First-principles data

## HgMg4Se2Te3 (space group R3m)
DFT-HSE06 results
calculated density: 4.486 g/cm³
mean nearest-neighbour (NN) spacing: 2.697 Å
lattice parameter a: 4.445 Å
unit-cell edge length c: 54.42 Å
average of the 4 shortest interatomic distances from the Mg site: 2.716 Å

## Mg3PbH2 (space group Cmcm)
DFT-r2SCAN results
calculated density: 4.873 g/cm³
mean nearest-neighbour (NN) spacing: 2.154 Å
lattice parameter a: 8.029 Å
unit-cell edge length b: 10.27 Å
unit-cell edge length c: 4.664 Å
mean radius of the first coordination shell around the magnesium site: 1.998 Å

## Mo2GaSi (space group P63/mmc)
DFT-r2SCAN results
calculated density: 7.468 g/cm³
mean nearest-neighbour (NN) spacing: 2.468 Å
lattice parameter a: 3.513 Å
unit-cell edge length c: 12.06 Å
average of the 6 shortest interatomic distances from the Mo site: 2.533 Å

## PbHfO3 (space group I4/mcm)
DFT-HSE06 results
calculated density: 10.47 g/cm³
mean nearest-neighbour (NN) spacing: 2.188 Å
lattice parameter a: 5.764 Å
unit-cell edge length c: 8.284 Å
average of the 8 shortest interatomic distances from the Pb site: 2.766 Å

## SiI3At (space group Pmn21)
HSE06+D3 results
calculated density: 4.199 g/cm³
mean nearest-neighbour (NN) spacing: 2.454 Å
lattice parameter a: 9.209 Å
unit-cell edge length b: 7.374 Å
unit-cell edge length c: 7.207 Å
mean radius of the first coordination shell around the iodine site: 2.437 Å

## AgCd2AlSe4 (space group Amm2)
DFT-r2SCAN results
calculated density: 5.172 g/cm³
mean nearest-neighbour (NN) spacing: 2.484 Å

## Nb5WSi4 (space group P4/mmm)
DFT-PBEsol results
calculated density: 8.130 g/cm³
mean nearest-neighbour (NN) spacing: 2.722 Å
lattice parameter a: 3.317 Å
unit-cell edge length c: 14.13 Å
average of the 8 shortest interatomic distances from the Si site: 2.726 Å

## CsAgPtF6 (space group P312)
DFT-r2SCAN results
calculated density: 4.806 g/cm³
mean nearest-neighbour (NN) spacing: 2.124 Å
lattice parameter a: 6.036 Å
unit-cell edge length c: 6.021 Å
average of the 6 shortest interatomic distances from the Cs site: 2.970 Å

## Na4SnPb3Br12 (space group I4/m)
DFT-HSE06 results
calculated density: 4.001 g/cm³
mean nearest-neighbour (NN) spacing: 3.036 Å
lattice parameter a: 11.31 Å
unit-cell edge length c: 11.61 Å
average of the 8 shortest interatomic distances from the Na site: 3.711 Å

## LiMgNiPb (space group F-43m)
DFT-PBEsol results
calculated density: 7.653 g/cm³
mean nearest-neighbour (NN) spacing: 2.756 Å
lattice parameter a: 6.365 Å
average of the 8 shortest interatomic distances from the Ni site: 2.756 Å

## Mn5RuFe4 (space group P4/mmm)
DFT-PBEsol results
calculated density: 8.988 g/cm³
mean nearest-neighbour (NN) spacing: 2.419 Å
lattice parameter a: 2.799 Å
unit-cell edge length c: 14.13 Å
mean radius of the first coordination shell around the manganese site: 2.529 Å

## ScAsO3 (space group R3m)
DFT-HSE06 results
calculated density: 3.829 g/cm³
mean nearest-neighbour (NN) spacing: 1.843 Å
lattice parameter a: 5.733 Å
unit-cell edge length c: 7.673 Å
average of the 6 shortest interatomic distances from the Sc site: 2.142 Å

## Li2WS4 (space group I-42m)
rev-vdW-DF2 results
calculated density: 3.202 g/cm³
mean nearest-neighbour (NN) spacing: 2.288 Å
lattice parameter a: 6.032 Å
unit-cell edge length c: 9.291 Å
average of the 4 shortest interatomic distances from the Li site: 2.485 Å

## LiCd2GaTe4 (space group I-42m)
DFT-PBEsol results
calculated density: 5.296 g/cm³
mean nearest-neighbour (NN) spacing: 2.687 Å
lattice parameter a: 6.417 Å
unit-cell edge length c: 12.36 Å
average of the 4 shortest interatomic distances from the Ga site: 2.628 Å

## Sc3Nb3Rh4In6 (space group Amm2)
DFT-r2SCAN results
calculated density: 8.290 g/cm³
mean nearest-neighbour (NN) spacing: 2.780 Å
lattice parameter a: 6.437 Å
unit-cell edge length b: 12.76 Å
unit-cell edge length c: 7.384 Å
average of the 12 shortest interatomic distances from the Nb site: 2.991 Å

## InAl4N2As3 (space group R3m)
DFT-r2SCAN results
calculated density: 4.286 g/cm³
mean nearest-neighbour (NN) spacing: 2.206 Å
lattice parameter a: 3.689 Å
unit-cell edge length c: 46.89 Å
mean radius of the first coordination shell around the aluminum site: 2.292 Å

## NiSn (space group C2/m)
DFT-r2SCAN results
calculated density: 8.998 g/cm³
mean nearest-neighbour (NN) spacing: 2.568 Å
lattice parameter a: 12.66 Å
unit-cell edge length b: 4.100 Å
unit-cell edge length c: 5.168 Å
β (conventional cell): 102.4 degrees

## InSbS2 (space group C2/m)
DFT-r2SCAN results
calculated density: 4.659 g/cm³
mean nearest-neighbour (NN) spacing: 2.541 Å
lattice parameter a: 16.68 Å
unit-cell edge length b: 3.958 Å
unit-cell edge length c: 6.503 Å
β (conventional cell): 93.16 degrees

## CeS2 (space group P4/nmm)
DFT-PBEsol results
calculated density: 5.614 g/cm³
mean nearest-neighbour (NN) spacing: 2.815 Å
lattice parameter a: 4.005 Å
unit-cell edge length c: 7.532 Å
average of the 9 shortest interatomic distances from the Ce site: 2.866 Å
lab value: a = 4.09 Å (tetragonal (pseudocubic)); CeS2 (orthorhombic, Pnma): density 4.9 g/cm³

## Sc3B2N5 (space group I-4m2)
DFT-HSE06 results
calculated density: 3.601 g/cm³
mean nearest-neighbour (NN) spacing: 1.873 Å
lattice parameter a: 3.007 Å
unit-cell edge length c: 23.10 Å
average of the 4 shortest interatomic distances from the B site: 1.712 Å

## W6AgSe8 (space group R-3)
DFT-r2SCAN results
calculated density: 9.657 g/cm³
mean nearest-neighbour (NN) spacing: 2.555 Å
lattice parameter a: 9.830 Å
unit-cell edge length c: 11.36 Å
average of the 9 shortest interatomic distances from the W site: 2.649 Å

## B2 CoSi, -0.8% [001] uniaxial strain
DFT-r2SCAN results
calculated density: 6.874 g/cm³
mean nearest-neighbour (NN) spacing: 2.390 Å
shortest Co–neighbor distance in the first coordination shell: 2.390 Å
maximum first-shell Co–neighbour separation r_max: 2.390 Å
average transverse strain: 0.269 %
lab value: unstrained CoSi (cubic, P213): density 6.6 g/cm³

## LaSn2NbO6 (space group R-3)
DFT-r2SCAN results
calculated density: 6.131 g/cm³
mean nearest-neighbour (NN) spacing: 2.101 Å
lattice parameter a: 6.317 Å
unit-cell edge length c: 13.29 Å
average of the 6 shortest interatomic distances from the Nb site: 2.003 Å

## Ru5CuGa4 (space group P4/mmm)
DFT-PBEsol results
calculated density: 10.62 g/cm³
mean nearest-neighbour (NN) spacing: 2.579 Å
lattice parameter a: 2.989 Å
unit-cell edge length c: 14.84 Å
mean radius of the first coordination shell around the ruthenium site: 2.676 Å